* Co₅IrSc₆ (0 1 0) surface in No. 65, thickness t = 19.7 Å: SevenNet-0 (machine-learned potential) specific surface energy 1.6 J/m²
* Ti₂Ge (0 0 1) surface in No. 139, thickness t = 21.4 Å: r2SCAN+SOC specific surface energy 1.6 J/m²
* AgZn2GaO4 in I-42m, (100) surface, 9.6 Å film: HISS (remark: doubtful: it includes the strain energy of another functional's geometry) specific surface energy 1.3 J/m²
* NiIrO₄ (1 1 0) surface in No. 109, thickness t = 4.4 Å: LDA (remark: doubtful: it includes the strain energy of another functional's geometry) specific surface energy 2.1 J/m²
* BiAu₃Mg₂ (1 0 1) surface in No. 123, thickness t = 15.8 Å: optB88-vdW (remark: doubtful: it includes the strain energy of another functional's geometry) specific surface energy 1.0 J/m²
* InCuSrSe₃ (0 1 0) surface in No. 11, thickness t = 6.1 Å: r2SCAN+D3(BJ)-ATM specific surface energy 0.7 J/m²
* BaAgSb in I41md, (100) surface, 7.1 Å film: PET-MAD-S 1.6 (machine-learned potential) specific surface energy 0.9 J/m²
* Pd₂MgAs (0 0 1) surface in No. 62, thickness t = 14.0 Å: HSE06 (remark: doubtful: it includes the strain energy of another functional's geometry) specific surface energy 1.0 J/m²
* Pd₂PtTe₆ (112̄0) surface in No. 148, thickness t = 10.5 Å: PET-MAD-S 1.6 (machine-learned potential) specific surface energy 0.4 J/m²
* Fe5Ga in C2/m, (100) surface, 10.3 Å film: MACE-MPA-0 (machine-learned potential) specific surface energy 2.5 J/m²
* ZnRu₄V₃ (112̄0) surface in No. 166, thickness t = 4.2 Å: HSE06 (remark: doubtful: it includes the strain energy of another functional's geometry) specific surface energy 2.7 J/m²
* CoHfSi₂ (0 0 1) surface in No. 63, thickness t = 7.8 Å: AM05 (remark: doubtful: it includes the strain energy of another functional's geometry) specific surface energy 1.9 J/m²
* Cu₃Ag (0 0 1) surface in No. 74, thickness t = 22.1 Å: HSE12s (remark: doubtful: it includes the strain energy of another functional's geometry) specific surface energy 0.9 J/m²
* AlBAs₂ (112̄0) surface in No. 160, thickness t = 5.5 Å: r2SCAN+D3(BJ) specific surface energy 0.9 J/m²
* FrCuO in Cmcm, (100) surface, 15.2 Å film: PBEsol specific surface energy 0.2 J/m²
* IrLaSbO₆ (112̄0) surface in No. 149, thickness t = 10.6 Å: PBEsol specific surface energy 1.3 J/m²
* PdNbSi (1 1 0) surface in No. 62, thickness t = 4.9 Å: HSE06 (remark: doubtful: it includes the strain energy of another functional's geometry) specific surface energy 2.3 J/m²
* BiNbZr₂ (1 1 0) surface in No. 123, thickness t = 7.8 Å: r2SCAN+SOC (remark: doubtful: it includes the strain energy of another functional's geometry) specific surface energy 1.3 J/m²
* NiPd₂Co₂ (1 1 0) surface in No. 107, thickness t = 7.4 Å: PBEsol specific surface energy 2.2 J/m²
* CoRh₂Ru (1 1 0) surface in No. 123, thickness t = 5.6 Å: PBEsol specific surface energy 3.0 J/m²
* Al₃PdMg₃Ge₂ (101̄0) surface in No. 189, thickness t = 5.8 Å: MS-PBEl (remark: doubtful: it includes the strain energy of another functional's geometry) specific surface energy 1.0 J/m²
* Si₂C (1 0 0) surface in No. 119, thickness t = 8.1 Å: r2SCAN specific surface energy 1.6 J/m²
* Al₂Pd₅Y (1 0 0) surface in No. 139, thickness t = 6.1 Å: HSE06 (remark: doubtful: it includes the strain energy of another functional's geometry) specific surface energy 1.5 J/m²
* AlGa₂Pd₄Sc (101̄0) surface in No. 166, thickness t = 3.8 Å: HSE06 (remark: doubtful: it includes the strain energy of another functional's geometry) specific surface energy 1.4 J/m²